GGA-PBEsol predicts that ZrHfMgO5 (Amm2) has an average volume per atom of 13.2 Å^3/atom.